DFT results

Q: What does rev-vdW-DF2 give for AlSbSe [P2$_{1}$/m]?
A: The average volume per atom is 29 Å3/atom.